Simulation summary

With HSE06, we obtain for a (001)-oriented TaV₅W₆ surface (No. 71) (t_film = 6.5 Å) a DOS near EF (about ±0.2 eV) of 0.788 states/eV per atom. Calculations on the (001) surface of ScZrGe (P4/nmm) (15.0 Å film) with rev-vdW-DF2 yield a DOS near EF (about ±0.2 eV) of 0.718 states/eV per atom.